Relaxed structures from a DFT study of Ca on B's site at the coherent twin boundary on (111) in BP (F-43m); a rotation twin

They can include metastable forms, forms that only their symmetry keeps from distorting, and reference structures, such as a clean host or a free molecule. Many lattices were held, and may come from another functional. Learned potentials proposed many of the starting structures, and made any amorphous part.

A periodic cell with the fault and a point defect at one site (167 B, 1 Ca and 168 P atoms, charge -1), relaxed in r2SCAN:
336
Lattice="9.6139 -5.5506 0 0 11.1011 0 0 0 36.678" pbc="T T T"
P 4.806 -2.767 1.929
P 7.992 -2.756 1.878
P 0.001 -0.001 1.927
P 3.207 -0.003 1.928
P 6.419 0.007 1.923
P 1.596 2.783 1.931
P 4.85 2.801 1.858
P 8.028 2.781 1.922
P 0.003 5.558 1.928
P 3.213 5.563 1.923
P 6.419 5.568 1.919
P 1.607 8.322 1.9
B 9.559 -3.681 2.528
B 3.244 1.872 2.486
B 6.406 -3.687 2.581
B 4.813 -0.917 2.585
B 8.015 -0.918 2.579
B 6.44 1.853 2.568
B 1.609 4.634 2.578
B 8.014 4.631 2.587
B 4.823 4.653 2.564
B 0.012 7.406 2.583
B 3.203 7.408 2.583
B 1.603 10.145 2.563
P 4.061 2.315 4.196
P 9.232 -3.574 4.428
P 1.6 4.623 4.543
P 1.6 10.067 4.511
P 4.801 -0.93 4.554
P 8.002 -0.883 4.557
P 6.483 1.851 4.561
P 8.016 4.624 4.56
P 4.853 4.702 4.552
P 0.006 7.394 4.558
P 3.203 7.388 4.557
P 6.352 7.416 4.563
Ca 1.944 1.488 5.026
B 6.41 -1.837 5.208
B 9.564 -1.824 5.197
B 4.895 0.9 5.226
B 8.05 0.937 5.209
B 6.43 3.71 5.216
B 9.613 3.681 5.209
B 3.264 3.796 5.205
B 1.601 6.475 5.21
B 4.79 6.518 5.208
B 7.889 6.456 5.224
B 3.202 9.218 5.202
P 6.399 -1.855 7.176
P 9.606 -1.871 7.178
P 4.792 0.917 7.187
P 8.011 0.916 7.172
P 3.204 3.681 7.179
P 6.414 3.697 7.179
P 9.606 3.69 7.182
P 1.594 6.465 7.177
P 4.796 6.473 7.172
P 7.993 6.463 7.188
P 3.197 9.243 7.179
P 1.562 0.859 7.408
B 7.999 -2.787 7.836
B 6.403 -0.006 7.834
B 9.607 -0.016 7.835
B 4.81 2.768 7.835
B 8.011 2.761 7.838
B 3.196 5.54 7.831
B 6.394 5.546 7.842
B 1.596 8.317 7.838
B 4.795 8.318 7.838
B 3.206 -0.026 7.899
B 1.591 2.751 7.881
B 9.564 5.514 7.905
P 8.007 -2.786 9.827
P 6.407 -0.008 9.824
P 9.609 -0.009 9.824
P 4.8 2.765 9.826
P 8.006 2.764 9.827
P 3.198 5.543 9.823
P 6.397 5.542 9.829
P 1.596 8.32 9.828
P 4.802 8.317 9.827
P 3.218 -0.021 9.867
P 1.597 2.782 9.855
P 9.58 5.527 9.87
B 6.405 -1.859 10.485
B 9.605 -1.854 10.498
B 1.594 0.913 10.499
B 4.811 0.917 10.502
B 8.007 0.915 10.486
B 3.203 3.697 10.497
B 6.402 3.69 10.486
B 9.603 3.681 10.507
B 1.596 6.469 10.485
B 4.798 6.468 10.487
B 7.992 6.468 10.507
B 3.202 9.233 10.505
P 6.404 -1.857 12.445
P 8.007 0.917 12.446
P 6.404 3.693 12.446
P 1.597 6.467 12.445
P 4.8 6.468 12.447
P 9.604 -1.856 12.451
P 1.596 0.917 12.452
P 4.808 0.921 12.454
P 3.204 3.695 12.451
P 9.608 3.685 12.457
P 7.998 6.472 12.457
P 3.199 9.237 12.455
B 9.606 -3.707 13.104
B 4.802 -0.933 13.102
B 8.004 -0.932 13.104
B 3.2 1.843 13.103
B 6.407 1.844 13.105
B 9.608 1.838 13.106
B 1.597 4.618 13.1
B 4.804 4.619 13.104
B 8.005 4.617 13.103
B 3.198 7.389 13.107
B 6.399 7.396 13.106
B 1.597 10.166 13.105
P 9.607 -3.706 15.061
P 4.802 -0.932 15.061
P 8.005 -0.931 15.062
P 3.2 1.844 15.061
P 6.406 1.845 15.063
P 9.609 1.841 15.063
P 1.597 4.619 15.06
P 4.803 4.62 15.062
P 8.006 4.619 15.061
P 3.199 7.392 15.063
P 6.401 7.396 15.063
P 1.597 10.168 15.062
B 8.005 -2.781 15.715
B 3.2 -0.006 15.714
B 6.404 -0.006 15.716
B 9.608 -0.008 15.716
B 1.597 2.769 15.714
B 4.803 2.769 15.715
B 8.007 2.769 15.717
B 3.2 5.543 15.716
B 6.404 5.545 15.716
B 9.608 5.544 15.714
B 1.597 8.318 15.716
B 4.8 8.32 15.717
P 8.007 -2.781 17.673
P 3.2 -0.005 17.673
P 6.405 -0.005 17.674
P 9.609 -0.007 17.674
P 1.598 2.77 17.673
P 4.803 2.77 17.673
P 8.008 2.77 17.674
P 3.2 5.544 17.674
P 6.405 5.545 17.674
P 9.609 5.545 17.673
P 1.598 8.32 17.674
P 4.802 8.321 17.674
B 6.405 -1.855 18.327
B 9.61 -1.856 18.327
B 1.598 0.92 18.326
B 4.803 0.92 18.327
B 8.007 0.92 18.327
B 3.201 3.694 18.327
B 6.405 3.695 18.327
B 9.61 3.695 18.327
B 1.598 6.47 18.327
B 4.803 6.47 18.327
B 8.007 6.47 18.327
B 3.2 9.246 18.327
P 6.407 -1.855 20.285
P 9.611 -1.855 20.285
P 1.6 0.921 20.285
P 4.804 0.921 20.285
P 8.009 0.92 20.285
P 3.202 3.695 20.285
P 6.407 3.696 20.285
P 9.612 3.696 20.286
P 1.6 6.471 20.285
P 4.804 6.471 20.285
P 8.009 6.471 20.285
P 3.202 9.247 20.286
B 9.611 -3.705 20.938
B 4.804 -0.929 20.938
B 8.009 -0.93 20.938
B 3.202 1.846 20.938
B 6.407 1.846 20.938
B 9.612 1.846 20.938
B 1.6 4.621 20.938
B 4.805 4.621 20.938
B 8.009 4.621 20.938
B 3.202 7.396 20.938
B 6.407 7.396 20.938
B 1.6 10.172 20.938
P 4.807 -0.928 22.897
P 8.011 -0.928 22.897
P 0 1.847 22.897
P 3.204 1.847 22.897
P 6.409 1.847 22.897
P 1.602 4.622 22.896
P 4.807 4.622 22.896
P 8.011 4.622 22.897
P 0 7.397 22.897
P 3.204 7.397 22.897
P 6.409 7.397 22.897
P 1.602 10.173 22.897
B 8.011 -2.778 23.549
B 3.204 -0.003 23.549
B 6.409 -0.003 23.549
B 1.602 2.772 23.549
B 4.807 2.772 23.549
B 8.011 2.772 23.549
B 0 5.547 23.549
B 3.204 5.547 23.549
B 6.409 5.547 23.549
B 1.602 8.323 23.549
B 4.807 8.323 23.549
B 0 11.098 23.549
P 8.013 -2.778 25.507
P 3.206 -0.003 25.507
P 6.41 -0.003 25.507
P 1.604 2.773 25.506
P 4.808 2.773 25.507
P 8.013 2.773 25.507
P 0.001 5.548 25.507
P 3.206 5.548 25.507
P 6.41 5.548 25.507
P 1.603 8.323 25.507
P 4.808 8.323 25.507
P 0.001 11.099 25.507
B 6.41 -1.853 26.161
B 1.604 0.923 26.159
B 4.808 0.923 26.16
B 8.013 0.923 26.16
B 0.001 3.698 26.16
B 3.206 3.698 26.16
B 6.41 3.698 26.16
B 1.604 6.473 26.161
B 4.808 6.473 26.16
B 8.013 6.474 26.16
B 0.001 9.249 26.16
B 3.206 9.249 26.16
P 8.014 -4.626 28.143
P 3.206 -1.851 28.143
P 6.411 -1.851 28.143
P 1.605 0.925 28.141
P 4.809 0.924 28.143
P 8.014 0.924 28.142
P 0.002 3.699 28.143
P 3.207 3.699 28.143
P 6.411 3.699 28.143
P 1.604 6.475 28.143
P 4.809 6.474 28.142
P 0.002 9.25 28.143
B 4.809 -2.776 28.799
B 8.014 -2.776 28.801
B 0.004 0 28.798
B 3.206 0 28.799
B 6.412 -0.001 28.8
B 1.605 2.774 28.799
B 4.809 2.775 28.801
B 8.014 2.774 28.8
B 0.002 5.55 28.8
B 3.207 5.55 28.8
B 6.411 5.55 28.8
B 1.605 8.325 28.801
P 4.809 -2.775 30.756
P 8.015 -2.774 30.758
P 0.005 0.002 30.754
P 3.206 0.002 30.755
P 6.412 0.001 30.756
P 1.605 2.776 30.756
P 4.81 2.776 30.759
P 8.015 2.777 30.756
P 0.002 5.552 30.756
P 3.207 5.551 30.757
P 6.412 5.552 30.756
P 1.605 8.327 30.758
B 6.412 -3.699 31.408
B 1.606 -0.923 31.409
B 4.808 -0.923 31.403
B 8.014 -0.923 31.409
B 0.004 1.852 31.41
B 3.207 1.852 31.41
B 6.413 1.851 31.409
B 1.605 4.626 31.405
B 4.81 4.627 31.409
B 8.019 4.629 31.403
B 0.003 7.402 31.409
B 3.208 7.402 31.409
P 6.412 -3.696 33.368
P 1.607 -0.921 33.37
P 4.807 -0.92 33.36
P 8.013 -0.921 33.369
P 0.005 1.854 33.371
P 3.208 1.854 33.372
P 6.415 1.855 33.369
P 1.605 4.628 33.363
P 4.812 4.63 33.37
P 8.022 4.633 33.359
P 0.004 7.403 33.369
P 3.208 7.403 33.37
B 8.017 -4.621 34.018
B 3.209 -1.847 34.02
B 6.404 -1.842 34.01
B 1.606 0.929 34.027
B 4.812 0.927 34.018
B 8.016 0.929 34.023
B 0.005 3.706 34.021
B 3.206 3.706 34.02
B 6.426 3.711 34.007
B 1.606 6.474 34.016
B 4.811 6.48 34.023
B 0.005 9.255 34.019
P 8.015 -4.614 35.979
P 3.208 -1.846 35.982
P 6.4 -1.837 35.966
P 1.606 0.928 35.992
P 4.815 0.936 35.978
P 8.016 0.931 35.987
P 0 3.708 35.983
P 3.214 3.707 35.98
P 6.432 3.717 35.96
P 1.607 6.474 35.975
P 4.812 6.482 35.986
P 0.008 9.255 35.98
B 4.808 -2.767 36.638
B 7.991 -2.754 36.607
B 0.001 0.004 36.64
B 3.213 0.006 36.64
B 6.412 0.007 36.635
B 1.605 2.78 36.64
B 4.842 2.8 36.584
B 8.023 2.784 36.633
B 0.005 5.556 36.639
B 3.209 5.556 36.636
B 6.42 5.561 36.632
B 1.607 8.317 36.622

A periodic cell with the fault and a point defect at one site (167 B, 1 Ca and 168 P atoms, charge -1), relaxed in r2SCAN:
336
Lattice="9.6139 -5.5506 0 0 11.1011 0 0 0 36.678" pbc="T T T"
P 7.969 -2.753 1.859
P 3.206 0 1.928
P 6.397 0.01 1.924
P 9.605 0.003 1.925
P 1.605 2.777 1.929
P 4.81 2.78 1.902
P 8.004 2.773 1.93
P 3.199 5.544 1.93
P 9.612 5.539 1.931
P 6.396 5.551 1.924
P 1.597 8.297 1.879
P 4.789 8.324 1.921
B 9.577 -3.679 2.487
B 1.614 10.117 2.529
B 4.803 -0.928 2.588
B 7.996 -0.901 2.569
B 9.607 1.848 2.581
B 3.233 1.865 2.565
B 6.4 1.857 2.585
B 1.594 4.625 2.587
B 4.804 4.62 2.584
B 8.003 4.626 2.579
B 3.196 7.39 2.583
B 6.38 7.4 2.566
P 8.786 -3.191 4.198
P 1.686 9.78 4.428
P 3.305 1.903 4.513
P 8.017 4.625 4.544
P 4.808 -0.921 4.561
P 7.976 -0.862 4.562
P 9.585 1.82 4.558
P 6.414 1.859 4.56
P 1.612 4.622 4.556
P 4.821 4.63 4.559
P 3.223 7.342 4.564
P 6.323 7.402 4.554
Ca 0.95 0.939 5.025
B 6.393 -1.837 5.217
B 9.594 -1.761 5.227
B 4.828 0.933 5.211
B 7.985 0.952 5.21
B 3.237 3.715 5.203
B 6.413 3.7 5.211
B 4.782 6.439 5.209
B 1.594 6.47 5.209
B 7.902 6.48 5.206
B 0.004 9.194 5.199
B 3.285 9.154 5.226
P 8.032 -4.616 7.18
P 3.228 -1.86 7.189
P 6.413 -1.844 7.18
P 4.823 0.924 7.184
P 8.023 0.93 7.173
P 0.018 3.692 7.188
P 3.218 3.697 7.18
P 6.426 3.699 7.178
P 1.615 6.469 7.177
P 4.817 6.467 7.173
P 0.026 9.255 7.179
P 1.683 0.924 7.409
B 8.02 -2.769 7.836
B 6.425 0.007 7.84
B 4.822 2.775 7.839
B 8.032 2.778 7.836
B 0.012 5.549 7.835
B 3.221 5.545 7.839
B 6.426 5.548 7.832
B 1.621 8.321 7.837
B 4.822 8.315 7.843
B 0.03 0.003 7.882
B 3.265 -0.025 7.906
B 1.627 2.79 7.9
P 4.825 -2.781 9.83
P 8.029 -2.776 9.827
P 6.427 0.001 9.828
P 4.82 2.774 9.829
P 8.027 2.776 9.826
P 6.423 5.549 9.824
P 0.013 5.553 9.826
P 3.219 5.551 9.828
P 1.619 8.328 9.828
P 3.247 -0.016 9.872
P 1.619 2.798 9.868
P 0.002 11.094 9.856
B 8.02 -4.625 10.498
B 3.226 -1.863 10.508
B 6.426 -1.851 10.487
B 1.621 0.925 10.5
B 4.834 0.926 10.509
B 8.027 0.927 10.487
B 0.01 3.709 10.503
B 3.226 3.708 10.506
B 6.423 3.699 10.486
B 1.617 6.477 10.486
B 4.822 6.473 10.488
B 0.013 9.246 10.499
P 6.424 -1.85 12.447
P 8.027 0.926 12.448
P 6.425 3.701 12.447
P 1.616 6.475 12.447
P 4.822 6.474 12.448
P 8.021 -4.622 12.452
P 3.22 -1.858 12.458
P 1.618 0.925 12.453
P 4.829 0.929 12.458
P 0.009 3.704 12.455
P 3.225 3.704 12.457
P 0.015 9.247 12.453
B 6.421 -3.699 13.105
B 1.617 -0.927 13.105
B 4.822 -0.926 13.104
B 8.023 -0.922 13.107
B 0.013 1.851 13.104
B 3.221 1.851 13.106
B 6.428 1.853 13.108
B 1.616 4.626 13.103
B 4.825 4.627 13.108
B 8.026 4.626 13.102
B 0.015 7.399 13.106
B 3.219 7.396 13.108
P 6.421 -3.699 15.063
P 1.615 -0.926 15.063
P 4.82 -0.925 15.063
P 8.022 -0.923 15.064
P 0.012 1.851 15.062
P 3.218 1.851 15.063
P 6.425 1.852 15.065
P 1.615 4.626 15.062
P 4.822 4.627 15.065
P 8.024 4.626 15.061
P 0.013 7.399 15.063
P 3.217 7.398 15.064
B 4.818 -2.775 15.717
B 8.023 -2.774 15.716
B 0.012 0 15.715
B 3.217 0 15.716
B 6.421 0.001 15.718
B 1.615 2.776 15.715
B 4.821 2.776 15.717
B 8.025 2.776 15.718
B 3.217 5.549 15.718
B 0.012 5.55 15.717
B 6.423 5.552 15.718
B 1.615 8.325 15.717
P 4.817 -2.775 17.675
P 8.022 -2.775 17.675
P 0.01 0 17.674
P 3.215 0 17.675
P 6.419 0 17.676
P 1.613 2.776 17.674
P 4.817 2.775 17.675
P 8.023 2.776 17.676
P 3.215 5.55 17.676
P 0.01 5.551 17.675
P 6.42 5.551 17.676
P 1.613 8.326 17.675
B 8.022 -4.625 18.328
B 3.214 -1.85 18.328
B 6.419 -1.85 18.328
B 1.612 0.925 18.327
B 4.817 0.925 18.329
B 8.021 0.925 18.328
B 0.01 3.7 18.328
B 3.214 3.7 18.329
B 6.419 3.7 18.329
B 1.612 6.476 18.329
B 4.817 6.475 18.328
B 0.01 9.251 18.329
P 8.02 -4.626 20.287
P 3.212 -1.851 20.287
P 6.417 -1.851 20.287
P 1.61 0.925 20.286
P 4.815 0.924 20.287
P 8.02 0.925 20.287
P 0.008 3.7 20.287
P 3.212 3.7 20.287
P 6.417 3.7 20.287
P 1.61 6.475 20.287
P 4.815 6.475 20.287
P 0.008 9.251 20.287
B 6.417 -3.701 20.94
B 1.61 -0.926 20.94
B 4.814 -0.926 20.94
B 8.019 -0.926 20.94
B 0.007 1.85 20.94
B 3.212 1.849 20.94
B 6.417 1.849 20.94
B 1.61 4.625 20.94
B 4.814 4.625 20.94
B 8.019 4.625 20.94
B 0.007 7.4 20.94
B 3.212 7.4 20.94
P 6.414 -3.702 22.898
P 1.607 -0.926 22.898
P 4.812 -0.927 22.898
P 8.017 -0.926 22.898
P 0.005 1.849 22.898
P 3.21 1.849 22.898
P 6.414 1.849 22.899
P 1.607 4.624 22.898
P 4.812 4.624 22.898
P 8.017 4.624 22.898
P 0.005 7.4 22.898
P 3.21 7.399 22.898
B 4.812 -2.777 23.551
B 8.016 -2.777 23.551
B 0.004 -0.001 23.551
B 3.209 -0.002 23.551
B 6.414 -0.002 23.551
B 1.607 2.774 23.551
B 4.811 2.774 23.551
B 8.016 2.774 23.551
B 0.005 5.549 23.551
B 3.209 5.549 23.551
B 6.414 5.549 23.551
B 1.607 8.325 23.551
P 4.809 -2.777 25.508
P 8.014 -2.777 25.508
P 0.002 -0.002 25.508
P 3.207 -0.002 25.508
P 6.412 -0.002 25.509
P 1.604 2.773 25.508
P 4.809 2.773 25.508
P 8.014 2.774 25.509
P 0.002 5.549 25.508
P 3.207 5.548 25.509
P 6.412 5.548 25.509
P 1.605 8.324 25.508
B 8.013 -4.627 26.162
B 3.206 -1.852 26.162
B 6.411 -1.852 26.162
B 1.604 0.923 26.161
B 4.809 0.923 26.162
B 8.013 0.923 26.162
B 0.001 3.698 26.162
B 3.206 3.698 26.162
B 6.411 3.698 26.162
B 1.604 6.474 26.162
B 4.809 6.473 26.162
B 0.002 9.249 26.162
P 6.408 -1.852 28.145
P 9.613 -1.853 28.145
P 1.601 0.923 28.142
P 4.805 0.923 28.145
P 8.011 0.923 28.144
P 3.203 3.698 28.145
P 6.408 3.698 28.145
P 9.613 3.698 28.145
P 1.601 6.473 28.145
P 4.806 6.473 28.144
P 8.01 6.473 28.145
P 3.203 9.249 28.145
B 8.01 -2.778 28.803
B 3.202 -0.002 28.8
B 6.408 -0.002 28.801
B 9.612 -0.002 28.801
B 1.601 2.772 28.8
B 4.805 2.773 28.802
B 8.01 2.773 28.801
B 3.204 5.548 28.801
B 6.408 5.548 28.802
B 9.613 5.549 28.801
B 1.601 8.324 28.802
B 4.806 8.323 28.801
P 8.008 -2.778 30.76
P 3.199 -0.001 30.756
P 6.405 -0.002 30.758
P 9.61 -0.003 30.758
P 1.598 2.771 30.757
P 4.803 2.773 30.76
P 8.008 2.772 30.758
P 3.201 5.548 30.758
P 6.406 5.548 30.759
P 9.61 5.548 30.758
P 1.598 8.323 30.76
P 4.803 8.324 30.758
B 9.61 -3.703 31.412
B 4.799 -0.925 31.404
B 8.007 -0.927 31.41
B 3.2 1.848 31.411
B 6.406 1.848 31.41
B 9.609 1.847 31.41
B 1.599 4.62 31.405
B 4.803 4.623 31.411
B 8.009 4.623 31.407
B 3.201 7.398 31.41
B 6.405 7.398 31.411
B 1.597 10.174 31.411
P 9.608 -3.703 33.373
P 4.795 -0.924 33.36
P 8.003 -0.927 33.37
P 3.198 1.848 33.372
P 6.404 1.849 33.371
P 9.608 1.846 33.371
P 1.598 4.619 33.362
P 4.802 4.623 33.371
P 8.008 4.623 33.365
P 3.198 7.396 33.37
P 6.401 7.399 33.371
P 1.595 10.174 33.372
B 9.609 -1.851 34.02
B 6.391 -1.845 34.009
B 1.597 0.923 34.028
B 4.8 0.924 34.02
B 8.005 0.923 34.025
B 3.199 3.698 34.022
B 6.408 3.7 34.017
B 9.606 3.697 34.022
B 1.597 6.463 34.012
B 4.8 6.473 34.025
B 8.005 6.47 34.021
B 3.197 9.249 34.02
P 9.6 -1.852 35.98
P 6.383 -1.842 35.962
P 1.598 0.923 35.993
P 4.8 0.927 35.982
P 8.004 0.923 35.988
P 3.2 3.698 35.984
P 6.409 3.702 35.976
P 9.608 3.693 35.984
P 1.596 6.458 35.967
P 4.799 6.474 35.988
P 8.002 6.477 35.982
P 3.193 9.245 35.98
B 7.973 -2.76 36.586
B 3.202 -0.004 36.642
B 6.397 0.002 36.635
B 9.607 -0.004 36.636
B 1.594 2.776 36.641
B 4.813 2.782 36.623
B 8.005 2.774 36.64
B 3.198 5.545 36.64
B 6.403 5.549 36.637
B 9.61 5.548 36.641
B 1.595 8.294 36.608
B 4.793 8.327 36.634

A periodic cell with the fault and a point defect at one site (167 B, 1 Ca and 168 P atoms, charge -1), relaxed in r2SCAN:
336
Lattice="9.6139 -5.5506 0 0 11.1011 0 0 0 36.678" pbc="T T T"
P 7.963 -2.747 1.862
P 3.209 -0.003 1.942
P 6.402 0.013 1.927
P 9.608 0.006 1.928
P 1.606 2.783 1.938
P 4.822 2.788 1.896
P 8.011 2.776 1.932
P 9.609 5.543 1.938
P 3.204 5.55 1.932
P 6.401 5.553 1.928
P 1.599 8.306 1.896
P 4.792 8.326 1.927
B 9.558 -3.668 2.487
B 4.81 -0.927 2.594
B 7.998 -0.9 2.573
B 9.613 1.849 2.587
B 3.255 1.869 2.563
B 6.41 1.859 2.587
B 1.599 4.631 2.588
B 4.808 4.627 2.587
B 8.005 4.626 2.588
B 3.198 7.395 2.587
B 6.381 7.4 2.573
B 1.611 10.123 2.563
P 8.767 -3.212 4.216
P 3.515 1.973 4.489
P 1.65 9.845 4.489
P 4.815 -0.93 4.565
P 7.98 -0.863 4.563
P 9.604 1.81 4.563
P 6.462 1.856 4.564
P 1.618 4.617 4.554
P 8.027 4.616 4.554
P 4.836 4.654 4.563
P 3.227 7.352 4.564
P 6.34 7.397 4.564
Ca 1.193 1.161 4.771
B 6.399 -1.844 5.221
B 9.59 -1.768 5.223
B 4.912 0.915 5.223
B 8.018 0.947 5.214
B 9.607 3.629 5.21
B 3.263 3.741 5.21
B 6.42 3.701 5.212
B 1.607 6.465 5.212
B 4.791 6.459 5.214
B 7.928 6.455 5.223
B 3.266 9.166 5.223
P 8.028 -4.63 7.183
P 6.411 -1.851 7.182
P 4.824 0.917 7.184
P 8.022 0.924 7.176
P 0.012 3.688 7.183
P 3.216 3.692 7.181
P 6.424 3.697 7.178
P 1.613 6.465 7.178
P 4.813 6.467 7.176
P 0.013 9.245 7.181
P 3.22 9.24 7.184
P 1.627 0.911 7.301
B 8.017 -2.778 7.833
B 6.423 -0.001 7.842
B 4.821 2.77 7.835
B 8.026 2.77 7.839
B 0.008 5.543 7.834
B 3.217 5.541 7.839
B 6.42 5.547 7.834
B 1.614 8.317 7.835
B 4.815 8.315 7.842
B 3.23 -0.014 7.863
B 1.617 2.77 7.873
B 0.012 11.092 7.873
P 8.024 -2.782 9.822
P 3.229 -0.014 9.842
P 6.422 -0.005 9.827
P 1.613 2.785 9.845
P 4.816 2.769 9.824
P 8.021 2.77 9.826
P 0.009 5.547 9.823
P 3.214 5.546 9.826
P 6.417 5.545 9.823
P 9.611 5.537 9.845
P 1.612 8.322 9.824
P 4.818 8.318 9.827
B 6.421 -1.857 10.484
B 1.613 0.919 10.488
B 4.823 0.92 10.494
B 8.022 0.921 10.485
B 0.007 3.7 10.493
B 3.218 3.699 10.495
B 6.417 3.695 10.483
B 1.611 6.472 10.483
B 4.816 6.469 10.485
B 8.016 6.47 10.493
B 0.008 9.241 10.495
B 3.217 9.241 10.494
P 8.017 -4.628 12.447
P 6.419 -1.855 12.443
P 1.612 0.92 12.443
P 4.82 0.922 12.447
P 8.021 0.921 12.444
P 0.005 3.698 12.447
P 3.218 3.698 12.448
P 6.418 3.696 12.442
P 1.611 6.471 12.442
P 4.816 6.47 12.444
P 0.01 9.242 12.448
P 3.214 9.242 12.447
B 6.416 -3.704 13.101
B 1.611 -0.931 13.099
B 4.816 -0.93 13.098
B 8.019 -0.929 13.101
B 0.008 1.846 13.098
B 3.215 1.846 13.099
B 6.42 1.847 13.1
B 1.611 4.621 13.098
B 4.818 4.622 13.102
B 8.02 4.621 13.098
B 0.009 7.394 13.102
B 3.213 7.394 13.1
P 6.416 -3.704 15.059
P 1.611 -0.93 15.057
P 4.816 -0.929 15.057
P 8.018 -0.929 15.059
P 0.008 1.846 15.057
P 3.213 1.846 15.057
P 6.419 1.847 15.059
P 1.61 4.621 15.057
P 4.817 4.622 15.059
P 8.02 4.621 15.057
P 0.008 7.395 15.059
P 3.213 7.395 15.059
B 4.814 -2.779 15.713
B 8.019 -2.779 15.712
B 0.008 -0.004 15.711
B 3.213 -0.004 15.711
B 6.417 -0.003 15.713
B 1.61 2.771 15.711
B 4.815 2.771 15.712
B 8.02 2.772 15.713
B 0.008 5.546 15.713
B 3.213 5.546 15.713
B 6.418 5.547 15.713
B 1.61 8.321 15.712
P 4.814 -2.778 17.672
P 8.019 -2.779 17.671
P 0.007 -0.003 17.671
P 3.212 -0.003 17.671
P 6.416 -0.003 17.672
P 1.609 2.772 17.671
P 4.814 2.772 17.671
P 8.019 2.772 17.672
P 0.007 5.547 17.672
P 3.212 5.547 17.672
P 6.417 5.547 17.672
P 1.61 8.322 17.671
B 8.019 -4.629 18.325
B 3.211 -1.853 18.325
B 6.416 -1.853 18.325
B 1.609 0.922 18.324
B 4.813 0.922 18.325
B 8.018 0.922 18.325
B 0.007 3.697 18.325
B 3.211 3.697 18.325
B 6.416 3.697 18.325
B 1.609 6.472 18.325
B 4.814 6.472 18.325
B 0.007 9.248 18.325
P 8.018 -4.628 20.284
P 3.21 -1.853 20.284
P 6.415 -1.853 20.284
P 1.608 0.923 20.284
P 4.813 0.923 20.284
P 8.017 0.922 20.284
P 0.006 3.698 20.284
P 3.211 3.698 20.284
P 6.415 3.698 20.284
P 1.608 6.473 20.284
P 4.813 6.473 20.284
P 0.006 9.248 20.284
B 6.415 -3.703 20.937
B 1.608 -0.927 20.938
B 4.812 -0.928 20.937
B 8.017 -0.928 20.937
B 0.006 1.848 20.938
B 3.21 1.848 20.938
B 6.415 1.848 20.937
B 1.608 4.623 20.937
B 4.812 4.623 20.937
B 8.017 4.623 20.937
B 0.006 7.398 20.937
B 3.21 7.398 20.937
P 6.413 -3.702 22.897
P 1.606 -0.927 22.897
P 4.811 -0.927 22.897
P 8.016 -0.927 22.897
P 0.004 1.849 22.897
P 3.209 1.849 22.897
P 6.413 1.849 22.897
P 1.606 4.624 22.897
P 4.811 4.624 22.897
P 8.016 4.624 22.897
P 0.004 7.399 22.897
P 3.209 7.399 22.897
B 4.811 -2.777 23.55
B 8.015 -2.777 23.55
B 0.003 -0.001 23.55
B 3.208 -0.001 23.55
B 6.413 -0.001 23.55
B 1.606 2.774 23.55
B 4.811 2.774 23.55
B 8.015 2.774 23.55
B 0.004 5.549 23.55
B 3.208 5.549 23.55
B 6.413 5.549 23.55
B 1.606 8.324 23.55
P 4.809 -2.776 25.508
P 8.014 -2.776 25.508
P 0.002 -0.001 25.508
P 3.207 -0.001 25.508
P 6.412 -0.001 25.508
P 1.605 2.775 25.508
P 4.809 2.775 25.508
P 8.014 2.775 25.508
P 0.002 5.55 25.508
P 3.207 5.55 25.508
P 6.412 5.55 25.508
P 1.605 8.325 25.508
B 8.014 -4.626 26.162
B 3.207 -1.851 26.162
B 6.411 -1.851 26.162
B 1.604 0.925 26.161
B 4.809 0.925 26.162
B 8.014 0.925 26.162
B 0.002 3.7 26.162
B 3.207 3.7 26.162
B 6.411 3.7 26.162
B 1.604 6.475 26.162
B 4.809 6.475 26.162
B 0.002 9.25 26.162
P 8.012 -4.625 28.146
P 3.205 -1.85 28.145
P 6.41 -1.85 28.146
P 1.602 0.926 28.143
P 4.807 0.926 28.145
P 8.012 0.925 28.145
P 0 3.701 28.146
P 3.205 3.701 28.145
P 6.409 3.701 28.146
P 1.603 6.476 28.146
P 4.807 6.476 28.145
P 0 9.251 28.145
B 4.807 -2.775 28.803
B 8.012 -2.775 28.804
B 0.001 0.001 28.802
B 3.203 0.001 28.801
B 6.409 0.001 28.803
B 1.602 2.775 28.802
B 4.807 2.776 28.804
B 8.012 2.775 28.803
B 0 5.551 28.803
B 3.205 5.551 28.803
B 6.409 5.551 28.803
B 1.602 8.327 28.804
P 4.805 -2.774 30.76
P 8.01 -2.774 30.762
P -0.001 0.002 30.759
P 3.201 0.002 30.758
P 6.407 0.001 30.76
P 9.613 0.001 30.76
P 1.601 2.775 30.759
P 4.805 2.776 30.762
P 8.011 2.776 30.76
P 3.204 5.551 30.76
P 6.408 5.552 30.76
P 1.601 8.327 30.762
B 6.407 -3.7 31.413
B 1.6 -0.923 31.413
B 4.802 -0.922 31.407
B 8.01 -0.923 31.413
B -0.001 1.851 31.414
B 3.202 1.852 31.413
B 6.408 1.851 31.413
B 9.612 1.851 31.413
B 1.602 4.625 31.409
B 4.806 4.627 31.413
B 8.012 4.627 31.409
B 3.204 7.402 31.413
P 6.405 -3.698 33.373
P 9.612 -3.699 33.376
P 1.599 -0.923 33.375
P 4.798 -0.92 33.363
P 8.007 -0.923 33.373
P 3.201 1.852 33.375
P 6.407 1.852 33.373
P 9.612 1.85 33.374
P 1.601 4.624 33.366
P 4.806 4.627 33.374
P 8.012 4.628 33.366
P 3.202 7.401 33.373
B 3.201 -1.847 34.024
B 6.394 -1.841 34.012
B 1.6 0.927 34.032
B 4.803 0.927 34.024
B 8.009 0.927 34.028
B 0 3.703 34.024
B 3.201 3.703 34.026
B 6.414 3.705 34.018
B 9.61 3.702 34.026
B 1.6 6.47 34.018
B 4.804 6.477 34.028
B 8.009 6.475 34.024
P 8.005 -4.619 35.985
P 6.387 -1.837 35.964
P 9.605 -1.848 35.985
P 1.602 0.925 35.998
P 4.804 0.932 35.987
P 8.008 0.927 35.991
P 3.205 3.702 35.988
P 6.416 3.707 35.975
P 9.612 3.699 35.988
P 1.6 6.466 35.975
P 4.803 6.478 35.991
P 3.197 9.25 35.987
B 9.612 -5.549 36.646
B 4.798 -2.771 36.638
B 7.977 -2.755 36.589
B 6.401 0.006 36.639
B 9.612 0 36.64
B 1.6 2.776 36.646
B 4.823 2.789 36.621
B 8.011 2.778 36.643
B 3.202 5.55 36.643
B 6.408 5.553 36.641
B 1.599 8.305 36.621
B 3.204 0 36.651
